compound, space group, case, theory, ΔE_sub [eV]
Ga2GeO5, Pnnm, "Fe substituting for Ge, 1 in 4", r2SCAN, 2.4
RhCoCu2Al6, P3m1, "Hg substituting for Al (next to 6 Al, 1 Co, 1 Cu and 3 Rh), 1 in 18", SevenNet-0 (machine-learned potential), 1.6